hydrogen-covered germanium (111) surface, neutral S atom on Ge's site, 1.25 nm² cell | rev-vdW-DF2//r2SCAN+rVV10 (remark: r2SCAN+rVV10 missed its lab check; includes a rearrangement of the surface; the dopant has lost some of that site's bonds) | segregation energy from the eighth atomic layer to the top atomic layer (negative if favourable): -0.60 eV